Calculations on V4Ag5 (space group I4/mmm) with rVV10 yield a theoretical band-gap energy of 0.00 eV.